Computed values

When A15 Nb$_{3}$Sb is calculated with revPBE, the formation enthalpy is -0.2 eV/atom.
We ran DFT (LDA) on CsCl-type ZnY (uniaxially strained by +3% along [001]) and found that its mean density of states in a window of roughly ±0.2 eV centred on E$_{F}$ is 1.158 states/eV per atom, its ⟨v$_{F}$⟩ is 2.764 10⁵ m/s, its ΔE vs. the undeformed cell is 2.734 meV per atom and its stress along the uniaxial loading direction (positive for tension) is 1.653 GPa.